Q: What does r²SCAN+rVV10 give for the thallium plutonium titanium sulfide Tl3Pu3TiS8 (R-3m)?
A: The basal-plane hole effective mass is 1.5 m_0.

Q: What does r2SCAN give for the yttrium bismuth scandium oxide YBi2ScO6 (R3)?
A: The basal-plane hole effective mass is 5.6 m_0 and the effective hole mass along the crystallographic c axis is 3.8 m_0.

Task: estimate the r²SCAN+rVV10 result for Sr2LaInSe5 (Cmc21).
Answer: mh* along b 0.77 m_0, mh* (∥ a) 2.8 m_0 and effective hole mass along the crystallographic c axis 12 m_0

Q: What does r²SCAN+rVV10 give for Na2CsBSe3 (Pmmn)?
A: The mh* (∥ a) is 0.64 m_0, the effective hole mass along the crystallographic c axis is 0.88 m_0 and the mh* along b is 9.2 m_0.

Task: estimate the r²SCAN+U result for Ba3Mn2HfO9 (P63/mmc).
Answer: basal-plane hole effective mass 2.0 m_0 and effective hole mass along the crystallographic c axis 2.9 m_0

Q: What does r²SCAN+rVV10 give for the lead tin selenide Pb4SnSe5 (R-3m)?
A: The basal-plane hole effective mass is 0.13 m_0 and the effective hole mass along the crystallographic c axis is 0.12 m_0.

Q: What does r²SCAN+U+rVV10 give for the cesium yttrium manganese iodide CsYMnI6 (P312)?
A: The basal-plane hole effective mass is 2.8 m_0 and the effective hole mass along the crystallographic c axis is 19 m_0.

Q: What does r2SCAN give for the potassium thallium gallium oxide K2TlGaO4 (I-4)?
A: The basal-plane hole effective mass is 3.6 m_0 and the effective hole mass along the crystallographic c axis is 1.3 m_0.

Task: estimate the r²SCAN+U+rVV10 result for the sodium lithium cobalt chloride NaLiCoCl4 (C2).
Answer: hole effective mass at 16° from the c axis 2.5 m_0, mh at 16° to the (100) plane normal 3.9 m_0 and mh* along b 4.9 m_0

Task: estimate the r²SCAN+rVV10 result for K6SBr2Cl2 (C2/m).
Answer: hole effective mass mh* at 5° to the [10−1] axis 32 m_0

Task: estimate the r²SCAN+rVV10 result for NiGeS3 (C2/m).
Answer: hole effective mass mh* at 6° to the [10−1] axis 1.4 m_0, mh* along b 3.1 m_0 and hole effective mass at 22° from the c* axis 3.8 m_0

Q: What does r2SCAN give for Pd3As2O8 (P-1)?
A: The hole effective mass mh* at 12° to the [101] axis is 3.2 m_0, the hole effective mass mh* at 23° to the [10−1] axis is 6.7 m_0 and the hole mass 3° off the (010) normal is 23 m_0.

Q: What does r2SCAN give for the zinc palladium fluoride Zn2PdF6 (P-31m)?
A: The basal-plane hole effective mass is 7.7 m_0 and the effective hole mass along the crystallographic c axis is 14 m_0.

Task: estimate the r²SCAN+U+rVV10 result for FeRb4SbCl12 (P4/mmm).
Answer: basal-plane hole effective mass 1.6 m_0

Q: What does r2SCAN give for CuZnP4O12 (C2/c)?
A: The hole effective mass mh* at 3° to the [10−1] axis is 41 m_0.

Q: What does r²SCAN+U give for CaMn2P4O14 (P1)?
A: The hole effective mass mh* at 23° to the [101] axis is 2.8 m_0, the hole effective mass mh* at 11° to the [10−1] axis is 5.2 m_0 and the hole mass 5° off the (010) normal is 21 m_0.

Q: What does r2SCAN give for the yttrium palladium scandium selenide YPdScSe3 (Cmcm)?
A: The effective hole mass along the crystallographic c axis is 0.27 m_0, the mh* along b is 2.1 m_0 and the mh* (∥ a) is 2.4 m_0.

Q: What does r²SCAN+rVV10 give for TlCs4SbCl12 (I41/amd)?
A: The basal-plane hole effective mass is 8.8 m_0 and the effective hole mass along the crystallographic c axis is 5.2 m_0.

Task: estimate the r2SCAN result for the francium sodium aluminum fluoride Fr2NaAlF6 (R-3m).
Answer: basal-plane hole effective mass 12 m_0 and effective hole mass along the crystallographic c axis 27 m_0

Q: What does r2SCAN give for the lithium niobium oxide Li5Nb6O18 (P1)?
A: The hole effective mass mh* at 22° to the [1−10] axis is 15 m_0, the mh at 19° to the (100) plane normal is 26 m_0 and the hole effective mass at 12° from the c axis is 33 m_0.

Task: estimate the r²SCAN+rVV10 result for the strontium silver mercury bromide SrAg2HgBr6 (R3).
Answer: basal-plane hole effective mass 1.6 m_0 and effective hole mass along the crystallographic c axis 1.2 m_0

Q: What does r²SCAN+rVV10 give for the cesium silver hafnium sulfide CsAgHfS3 (P21/m)?
A: The mh* along b is 0.47 m_0 and the hole effective mass along [101] is 1.3 m_0.

Q: What does r²SCAN+rVV10 give for the sodium yttrium neptunium telluride Na3Y3NpTe8 (R-3m)?
A: The basal-plane hole effective mass is 0.55 m_0 and the effective hole mass along the crystallographic c axis is 3.3 m_0.

Q: What does r²SCAN+rVV10 give for Mg(H2PO4)2·2H2O (P21/c)?
A: The mh* along b is 12 m_0, the hole effective mass mh* at 21° to the [101] axis is 14 m_0 and the hole effective mass mh* at 11° to the [10−1] axis is 30 m_0.